First-principles data

r2SCAN meta-GGA run on orthorhombic Ba2MgO3 (space group No. 71) finished: hole self-trapping energy = 0.61 eV, depth of the self-trapped hole's level = 1.65 eV
r2SCAN meta-GGA run on tetragonal MgP4Si2Zn (space group No. 82) (remark: no self-trapped carrier was found) finished: hole self-trapping energy = 0.00 eV
r2SCAN meta-GGA run on Bi4O4Se3 (space group Amm2) (remark: no self-trapped carrier was found) finished: hole self-trapping energy = 0.00 eV
r2SCAN meta-GGA run on Ga2SiTe (space group I-42d) (remark: no self-trapped carrier was found) finished: hole self-trapping energy = 0.00 eV